Computed values

oxygen vacancy near the interface between Al<sub>2</sub>O<sub>3</sub> and As-terminated GaAs(001), 5.9 Å into the amorphous Al2O3 from interface 1, the upper As-terminated (001) face of GaAs against Al2O3, total charge +1, reaction: H in the O vacancy → the vacancy + H on a nearby anion / r2SCAN (remark: one path at one site in one model; may include a change elsewhere in the stack; the products have a lower arrangement; only H's modes are counted; not checked against measurements) / zero-point correction to the forward barrier (with hydrogen) -0.060 eV / zero-point correction to the forward barrier (with deuterium) -0.043 eV / zero-point correction to the reverse barrier (with hydrogen) -0.168 eV / zero-point correction to the reverse barrier (with deuterium) -0.119 eV / zero-point correction to the reaction energy (with hydrogen) 0.107 eV / zero-point correction to the reaction energy (with deuterium) 0.076 eV
A-lanthana, N<sub>O</sub>–Hf<sub>La</sub>, charge +1, spin 1/2, on the O site with 6 La at a mean 2.73 Å, about C1 symmetry, nucleus: La with 6 O at 2.36 to 2.77 Å and 1 N at 2.65 Å, 2.65 Å from the atom with the most spin / HSE06 (remark: this charge is never the stable one; the isotropic part lacks core polarization) / principal ¹³⁹La hyperfine value (smallest in size) 102 MHz / principal ¹³⁹La hyperfine value (middle in size) 103 MHz / principal ¹³⁹La hyperfine value (largest in size) 223 MHz
reaction Si2Cl6* → SiCl2SiCl3* + Cl* on Si-terminated CoSi2(111) precovered with 2.7 Me-amd per nm², 1.49 nm² cell, Me-amd: N,N'-dimethylacetamidinate / harmonic transition-state theory on RPBE//rev-vdW-DF2 (remark: the layer has a lower arrangement that the search missed; the barrier may be too low, as DFT didn't follow the whole path; may be too fast, as any rise to the separated fragments isn't counted) / log10 of the reaction probability per collision from the gas (300 °C, if the layer doesn't block it) -13.6
the reaction Al(CH3)2ClI* + Cu* → Al(CH3)ClI* + Cu(CH3)* on Al/Cu-terminated η2-CuAl(001) (axes b < c < a) / harmonic transition-state theory on optB88-vdW//rev-vdW-DF2 (remark: the same calculation in rev-vdW-DF2 missed its lab check on barriers) / log10 of the forward rate constant in s⁻¹ (200 °C, per site at unit coverages) -1.2 / log10 of the forward rate constant in s⁻¹ (300 °C, per site at unit coverages) 1.1 / log10 of the forward rate constant in s⁻¹ (400 °C, per site at unit coverages) 2.8 / log10 of the backward rate constant in s⁻¹ (300 °C, per site at unit coverages) -3.0
pristine (001) facet of m-HfO<sub>2</sub>, surface O atom (bonded to 2 Hf; level with the adsorbate-free surface's top heavy atom) beside reacted Cl2 (split into Cl (on Hf) and Cl (on O)), coverage 0.95 per nm² / HSE06 ΔSCF on r2SCAN+rVV10 geometries (remark: its lab check passed, but had no case like this; the surface is metastable, as it has a lower form; other products may be lower) / core-level O 1s binding energy (from the vacuum level of the adsorbate-free surface, calibrated to one measured line) 534.99 eV / core-level O 1s binding-energy shift (relative to the substrate's own line) -1.05 eV
Q³ α-cristobalite SiO<sub>2</sub>(101) surface (4.9 SiOH nm⁻²), band of the Si-O stretch of OH bonded to Hf and Si (one mode per cell) at the reacting site after the step O-HfBr3* + H2O → O-HfBr2(OH)* + HBr (earlier: HfBr4 binds at O-H and loses Br as HBr), 1.6 nm² cell / r2SCAN+rVV10 (remark: such values missed their lab check in r2SCAN+rVV10; the product may have lower forms) / harmonic wavenumber 872 cm-1 / harmonic wavenumber with D in place of H 871 cm-1
sapphire (aluminum oxide), H<sub>i</sub>–Hf<sub>Al</sub>, net spin 0 μB at charge +2 and 1 μB at charge +1, in a metastable form at charge +1 / HISS (remark: one charge is never the lowest (negative U); the pair isn't bound at some charges; such values missed their lab check) / emission width at 0 K (electron capture at charge +2) 0.74 eV / emission width at 0 K (hole capture at charge +1) 0.72 eV
clean Ge(001)-(2×1) surface, reaction H2O(g) → OH* + H* (dissociative adsorption; OH goes to the Ge atom and H to the Sn atom) at the two atoms of one dimer (bare Ge and bare Sn), 2.56 nm² cell / HSE06-D3(BJ)//r2SCAN+rVV10 (remark: r2SCAN+rVV10 missed its lab check on barriers) / activation barrier (from the adsorbed state) 1.34 eV / transition-state energy (relative to the separated reactants) 0.74 eV / reverse barrier 1.47 eV
pristine (110) face of RuAl, ordered monolayer of the carboxylic acid C19H38O2 (R-COOH → RCOO* + ½ H2, R = octadecyl), 3.99 molecules per nm², 1 per cell / rev-vdW-DF2 (remark: not checked against measurements; r2SCAN+rVV10's magnetism here may be an artefact) / reaction energy per molecule (from the uncoated surface and the gas, negative if favourable) -2.82 eV / reaction energy per area (from the uncoated surface and the gas, negative if favourable) -11.3 eV/nm² / work function of the uncoated surface 4.95 eV
amorphous In-Zn mixed oxide with a molar In-to-Zn ratio of 1:5, O atom (bonded to 1 In and 3 Zn; 3.88 Å from the defect) (the lower in coupling of 2 such) at interstitial H (charge +1; as a hydroxyl; nearest metals Zn at 2.3 Å, Zn at 2.4 Å, Zn at 2.8 Å, Zn at 2.8 Å and Zn at 2.8 Å) / HSE06 on r2SCAN geometries (remark: such values missed their lab check; a learned potential made the glass) / quadrupole coupling C_Q of ¹⁷O -3.51 MHz
AbC BaC-stacked SnSSe on SnS<sub>2</sub>, with SnSSe ordered Se-Sn-S from the bottom, sites lettered from the bottom, anions in capitals, strained to a common lattice / rev-vdW-DF2 (remark: not checked against measurements) / calculated band gap 0.6 eV
amorphous Ga-Zn mixed oxide with a molar Ga-to-Zn ratio of 1:5, Zn atom (bonded to 4 O; 3.08 Å from the defect) at an O vacancy holding one H (charge +1; as H on metal; the missing O was bonded to 4 Zn; nearest metals Zn at 1.9 Å, Zn at 2.0 Å, Zn at 2.0 Å, Zn at 2.4 Å and Zn at 3.1 Å) / r2SCAN (remark: such values missed their lab check; a learned potential made the glass) / quadrupole coupling C_Q of ⁶⁷Zn -17.9 MHz / field-gradient asymmetry η 0.89
hafnium monocarbide (Fm-3m), Ni diffusion via vacancies, on C's site, paired with a vacancy of C, rich limits set by the pure elements or spontaneous vacancies, ignoring other compounds / r2SCAN (remark: this method missed its lab check; diffusion in real samples may be far faster) / activation energy of diffusion with equilibrium vacancies (Hf-rich) 3.01 eV / activation energy of diffusion with equilibrium vacancies (C-rich) 4.46 eV
zinc-blende indium(III) phosphide (F-43m), H<sub>i</sub>–O<sub>P</sub>, charge +1, spin 1/2, about C3v symmetry, nucleus: O with 1 H at 0.99 Å and 3 In at 2.39 to 2.41 Å, part of the defect, 0.99 Å from the atom with the most spin / r2SCAN on HSE06 geometries (remark: this charge is never the stable one; in a test radical the isotropic part was over 25% off the all-electron value) / isotropic ¹⁷O hyperfine coupling a -120 MHz / axial ¹⁷O hyperfine coupling b (A∥ = a + 2b) -9.73 MHz
AlMo<sub>3</sub> (Pm-3n), Sb<sub>Mo</sub> defect, rich limits set by the pure elements or spontaneous vacancies, ignoring other compounds / RPBE on r2SCAN geometries (remark: not checked against measurements) / solution energy (Mo-rich, Sb from bulk Sb) 2.47 eV / solution energy (Al-rich, Sb from bulk Sb) 2.16 eV
tungsten disilicide (I4/mmm), Sc<sub>W</sub> defect / PBEsol on r2SCAN geometries (remark: not checked against measurements; may not be converged with the cell's size) / solution energy (against bulk Sc and bulk W) 0.78 eV
the reaction Si2Cl6* → 2 SiCl3* on Ni/Si-terminated NiSi(111) precovered with 2.6 PF3 per nm², 1.16 nm² cell / harmonic transition-state theory on r2SCAN+rVV10//rev-vdW-DF2 (remark: the same calculation in rev-vdW-DF2 missed its lab check on clean surfaces' barriers; only an estimate, as no saddle converged; may be too fast, as any rise to the separated fragments isn't counted; further bonds break past the saddle) / log10 of the forward rate constant in s⁻¹ (200 °C) -2.5 / log10 of the forward rate constant in s⁻¹ (300 °C) -0.1 / log10 of the forward rate constant in s⁻¹ (400 °C) 1.7 / log10 of the reaction probability per collision from the gas (300 °C, if the layer doesn't block it) -12.8
amorphous In-Ga oxide (In:Ga = 3:1), In atom (bonded to 6 O at 2.08 to 2.29 Å), defect-free, quenched sample 5 / r2SCAN with semicore states (remark: such values missed their lab check, which had only other elements; a learned potential made the glass) / quadrupole coupling C_Q of ¹¹⁵In 318 MHz
otherwise clean 2×4-reconstructed GaP(001) with mixed (heteronuclear) dimers, reaction AsH2C(CH3)3(g) + CH3* → AsHC(CH3)3* + CH4(g) (exchange with a surface group; the molecule's H atom bonds to the surface group's C atom, and the rest of the molecule stays on the surface) at a surface Ga atom, a neighbouring P bears H, 2.36 nm² cell / RPBE//r2SCAN+rVV10 (remark: not checked against measurements; the barrier may be largely the molecule's release from another site) / activation barrier (from the adsorbed state) 1.68 eV / transition-state energy (relative to the separated reactants) 1.62 eV / reverse barrier (from the adsorbed products) 1.98 eV
bare Ag(111), reaction WCl5 → WCl4* + Cl* (dissociative adsorption), 1.15 nm² cell / transition-state theory on rev-vdW-DF2//r2SCAN+rVV10 (remark: r2SCAN+rVV10 missed its lab check on barriers) / log10 of the rate constant of crossing the barrier in s⁻¹ (from the adsorbed state, 100 °C) 6.8 / log10 of the rate constant of crossing the barrier in s⁻¹ (from the adsorbed state, 200 °C) 8.0 / log10 of the rate constant of crossing the barrier in s⁻¹ (from the adsorbed state, 300 °C) 8.8 / log10 of the rate constant of crossing the barrier in s⁻¹ (from the adsorbed state, 400 °C) 9.4
reaction of HF<sub>2</sub>⁻ with the SiGe oxide model cluster Ge(OH)<sub>3</sub>-OSiH<sub>3</sub> in water that breaks the Ge–O bond, 6 further explicit waters, etchant at 1 mol/L, associative path / r2SCAN-D4/SMD//B3LYP-D4 (remark: this method missed its lab check; the change with temperature is unreliable) / log10 of the Eyring rate per bond in s⁻¹ (80 °C, 1 mol/L of etchant) 6.2
hafnon (hafnium orthosilicate), Er<sub>Hf</sub> defect / HSE06 (remark: a lower state may be missing; the host's gap may be too narrow; not checked against measurements; 4f levels left out) / transition level above valence band (+1/-1) 0.38 eV / transition level below conduction band (+1/-1) 6.87 eV
aqueous oxidation of the Si-Si bond of SiH(OSiH3)(SiH3)-SiH3 (a cluster model of silicon's native oxide) by ClO⁻, 3 further explicit waters, etchant at 1 mol/L, a second alternative to the lowest path found, multistep oxidation / ωB97M-V/C-PCM//B3LYP-D4 (remark: this method missed its lab check; only the oxidant's O transfer was searched, and its Cl transfer may be much faster) / Gibbs energy barrier at 25 °C (largest rise from the reactants or any minimum reached first) 43.5 kJ/mol
amorphous In-Ga-Zn oxide (In:Ga:Zn = 1:3:6), Ga atom (bonded to 4 O; 3.74 Å from the defect) at an O vacancy holding one H (charge +1; as H on metal; the missing O was bonded to 2 Ga and 2 Zn; nearest metals Zn at 1.8 Å, Ga at 1.9 Å, Ga at 2.4 Å, Zn at 2.4 Å and Ga at 3.5 Å) / r2SCAN (remark: not checked against measurements; a learned potential made the glass; without the cell's charged background, about 0.2 eV higher per unit of positive charge; with the core hole its sign may differ) / initial-state Ga 1s binding-energy shift (relative to its element's mean in the defect-free film) 0.39 eV / initial-state Ga 1s binding-energy shift (relative to the same atom without the defect) 0.04 eV